Density, by material and method

rock-salt SrSe (Fm-3m)
- calculated, DFT (PBEsol): 4.634 g/cm³
- calculated, r2SCAN meta-GGA: 4.473 g/cm³
- calculated, DFT (PBE): 4.423 g/cm³
- calculated, HSEsol: 4.63 g/cm³
- calculated, HSE06 hybrid DFT: 4.48 g/cm³
- lab: 4.54 g/cm³
- lab: 4.53 g/cm³ (NaCl type, calculated (X-ray) density)
- lab: 4.544 g/cm³

NaBa4B3N6 (Im-3m)
- calculated, r2SCAN meta-GGA: 4.62 g/cm³
- calculated, r²SCAN+rVV10: 4.68 g/cm³
- calculated, DFT (PBEsol): 4.75 g/cm³
- calculated, DFT (PBE): 4.55 g/cm³
- lab: 4.61 g/cm³ (cubic, calculated from X-ray cell)

pyrolusite (MnO2)
- calculated, r2SCAN meta-GGA: 5.25 g/cm³
- calculated, r²SCAN+rVV10: 5.29 g/cm³
- calculated, r²SCAN+U: 5.21 g/cm³
- calculated, DFT (PBE): 5.13 g/cm³
- calculated, DFT (PBEsol): 5.325 g/cm³
- lab: 5.026 g/cm³ (rutile)

t-BaSnF4
- calculated, rev-vdW-DF2: 5.27 g/cm³
- calculated, PBE+D3(BJ): 5.232 g/cm³
- calculated, HSE06 hybrid DFT: 4.99 g/cm³
- calculated, HSE06+D3: 5.46 g/cm³
- calculated, r2SCAN meta-GGA: 5.29 g/cm³
- lab: 5.15 g/cm³ (tetragonal, X-ray density)

MnSb (P63/mmc)
- calculated, DFT (PBEsol): 7.807 g/cm³
- lab: 6.9 g/cm³
- lab: 6.71 g/cm³ (hexagonal)

Sb2O5 (C2/c)
- calculated, DFT (PBE): 6.34 g/cm³
- calculated, r²SCAN+U: 6.65 g/cm³
- calculated, r²SCANh: 6.74 g/cm³
- calculated, HSE06 hybrid DFT: 6.68 g/cm³
- calculated, r2SCAN meta-GGA: 6.65 g/cm³
- lab: 6.7 g/cm³

KCaI3 (Cmcm)
- calculated, r2SCAN meta-GGA: 3.75 g/cm³
- calculated, vdW-DF-cx: 3.9 g/cm³
- calculated, r²SCAN+rVV10: 3.88 g/cm³
- calculated, DFT (PBE): 3.64 g/cm³
- calculated, HSE06 hybrid DFT: 3.688 g/cm³
- lab: 3.81 g/cm³

CrI2 (C2/m)
- calculated, r²SCAN+rVV10: 5.07 g/cm³
- calculated, r²SCAN+U+rVV10: 5.02 g/cm³
- lab: 5.196 g/cm³ (monoclinic)

VSb2O5 (Pnma)
- calculated, r²SCAN+U: 5.16 g/cm³
- lab: 5.26 g/cm³ (stibivanite-2O, calculated from X-ray cell)

CaBr2·6H2O (P321)
- calculated, r²SCAN+D3: 2.32 g/cm³
- calculated, DFT (PBEsol): 2.333 g/cm³
- calculated, r²SCAN+rVV10: 2.33 g/cm³
- lab: 2.295 g/cm³
- lab: 2.19 g/cm³
- lab: 2.29 g/cm³ (298 K)

CoCl2·6H2O (C2/m)
- calculated, r²SCAN+U+rVV10: 2.04 g/cm³
- lab: 1.924 g/cm³ (given as specific gravity)
- lab: 1.9 g/cm³
- lab: 1.92 g/cm³ (monoclinic)

Cu2SiS3 (Cmc21)
- calculated, r²SCANh: 3.97 g/cm³
- calculated, DFT (PBEsol): 4.078 g/cm³
- calculated, r2SCAN meta-GGA: 3.99 g/cm³
- calculated, B3LYP: 3.7 g/cm³
- calculated, HSE06 hybrid DFT: 3.89 g/cm³
- lab: 3.81 g/cm³ (high-temperature form)